## InGa3P2As2 [Cm]
B3LYP results
remark: doubtful: it includes the strain energy of another functional's geometry
alloy formation enthalpy from the Pmc21 parent compounds In₂PAs and Ga₂PAs: 24.63 meV per atom